Simulation summary

bond scission of adsorbed SiH₂Br₂ that gives SiH₂Br* and Br* on molybdenum (111)
functional: RPBE//rev-vdW-DF2
remark: not checked against measurements
reaction energy with each species adsorbed separately: -2.83 eV

amorphous Ga-Zn oxide (Ga:Zn = 1:1), Zn atom (bonded to 5 O; to 4 O without the defect; 3.60 Å from the defect) at interstitial H (charge -1; as H on metal; nearest metals Ga at 1.6 Å, Zn at 1.7 Å, Zn at 2.7 Å, Ga at 2.7 Å and Ga at 3.2 Å)
functional: HSE06 on r²SCAN geometries
remark: such values missed their lab check; a learned potential made the glass; usually not the lowest form at this charge; includes a lasting rearrangement of the glass
⁶⁷Zn quadrupole coupling constant (C_Q): 16.8 MHz